Q: What does r2SCAN with spin–orbit coupling give for potassium cuprate(III) (Cmcm) (remark: The undoped crystal's own electrons and holes change the coefficient by 10 μV/K or more up to 10¹⁸ per cm³ at 900 K, and the second set's often at heavier doping and lower temperature too. Those values hang on the gap, and on giving electrons and holes the same relaxation time. r2SCAN usually makes a gap too narrow. HSE06 gives these bands a gap of 2.97 eV)?
A: The undoped Seebeck coefficient (a, 600 K) is -629 μV/K, the undoped Seebeck coefficient (a, 900 K) is -250 μV/K, the undoped Seebeck coefficient (b, 600 K) is -653 μV/K, the undoped Seebeck coefficient (b, 900 K) is -459 μV/K, the undoped Seebeck coefficient (c, 600 K) is -350 μV/K and the undoped Seebeck coefficient (c, 900 K) is -246 μV/K.

Q: What does r2SCAN with spin–orbit coupling give for rhodium bromide (C2/m) (remark: The undoped crystal's own electrons and holes change the coefficient by 10 μV/K or more up to 10¹⁸ per cm³ at 900 K, and the second set's often at heavier doping and lower temperature too. Those values hang on the gap, and on giving electrons and holes the same relaxation time. r2SCAN usually makes a gap too narrow. HSE06 gives these bands a gap of 2.49 eV)?
A: The undoped Seebeck coefficient (best conducting, 900 K) is -449 μV/K, the undoped Seebeck coefficient (second, 900 K) is 95 μV/K and the undoped Seebeck coefficient (third, 900 K) is -166 μV/K.

Q: What does r2SCAN with spin–orbit coupling give for BaAu2Te2 (I41/amd)?
A: The undoped Seebeck coefficient (600 K) is -364 μV/K and the undoped Seebeck coefficient (900 K) is -283 μV/K.

Q: What does r2SCAN with spin–orbit coupling give for Cd3BeSe4 (P-43m)?
A: The undoped Seebeck coefficient (900 K) is -663 μV/K.

Task: estimate the r2SCAN with spin–orbit coupling result for Ta₂PdSe₂S₄ (C2/m) (remark: The undoped crystal's own electrons and holes change the coefficient by 10 μV/K or more up to 10²⁰ per cm³ at 300 K, up to 10²⁰ at 600 K and up to 10²¹ at 900 K, and the second set's often at heavier doping and lower temperature too. Those values, of which some even have their sign reversed, hang on the overlap, and on giving electrons and holes the same relaxation time. r2SCAN can close a real gap. HSE06 gives these bands no gap).
Answer: undoped Seebeck coefficient (300 K) -20 μV/K, undoped Seebeck coefficient (600 K) -21 μV/K and undoped Seebeck coefficient (900 K) -21 μV/K

Task: estimate the r2SCAN with spin–orbit coupling result for strontium palladium fluoride (SrPdF₄) (I4/mcm) (remark: The undoped crystal's own electrons and holes change the coefficient by 10 μV/K or more up to 10¹⁸ per cm³ at 900 K, and the second set's often at heavier doping and lower temperature too. Those values hang on the gap, and on giving electrons and holes the same relaxation time. r2SCAN usually makes a gap too narrow. HSE06 gives these bands a gap of 3.58 eV; The holes are so heavy that they may hop rather than move in bands, which the calculation assumes).
Answer: undoped Seebeck coefficient (a, 900 K) -789 μV/K and undoped Seebeck coefficient (c, 900 K) -943 μV/K

Q: What does HSE06 with spin–orbit coupling give for ZnGaAsS (R3m)?
A: The undoped Seebeck coefficient (900 K) is -502 μV/K.

Q: What does HSE06 with spin–orbit coupling give for trirubidium arsenide (P6₃/mmc)?
A: The undoped Seebeck coefficient (300 K) is -527 μV/K, the undoped Seebeck coefficient (600 K) is -264 μV/K and the undoped Seebeck coefficient (900 K) is -191 μV/K.

Q: What does r2SCAN with spin–orbit coupling give for barium lanthanum gold telluride (BaLaAuTe₃) (Cmcm) (remark: The undoped crystal's own electrons and holes change the coefficient by 10 μV/K or more up to 10¹⁸ per cm³ at 900 K, and the second set's often at heavier doping and lower temperature too. Those values hang on the gap, and on giving electrons and holes the same relaxation time. r2SCAN usually makes a gap too narrow. HSE06 gives these bands a gap of 1.17 eV)?
A: The undoped Seebeck coefficient (a, 600 K) is 31 μV/K, the undoped Seebeck coefficient (a, 900 K) is -73 μV/K, the undoped Seebeck coefficient (b, 600 K) is 168 μV/K, the undoped Seebeck coefficient (b, 900 K) is 93 μV/K, the undoped Seebeck coefficient (c, 600 K) is 287 μV/K and the undoped Seebeck coefficient (c, 900 K) is 227 μV/K.

Task: estimate the r2SCAN with spin–orbit coupling result for thorium diarsenide (Pnma) (remark: The undoped crystal's own electrons and holes change the coefficient by 10 μV/K or more up to 10²⁰ per cm³ at 300 K, up to 10²⁰ at 600 K and up to 10²⁰ at 900 K, and the second set's often at heavier doping and lower temperature too. Those values hang on the overlap, and on giving electrons and holes the same relaxation time. r2SCAN can close a real gap. HSE06 gives these bands no gap).
Answer: undoped Seebeck coefficient (c, 300 K) 17 μV/K, undoped Seebeck coefficient (c, 600 K) 46 μV/K and undoped Seebeck coefficient (c, 900 K) 63 μV/K

Q: What does r2SCAN with spin–orbit coupling give for Ge2TeS2 (Cc)?
A: The undoped Seebeck coefficient (900 K) is -20 μV/K.

Q: What does HSE06 with spin–orbit coupling give for strontium tin arsenide (SrSn₂As₂) (R3̄m)?
A: The undoped Seebeck coefficient (300 K) is -114 μV/K, the undoped Seebeck coefficient (600 K) is -100 μV/K and the undoped Seebeck coefficient (900 K) is -80 μV/K.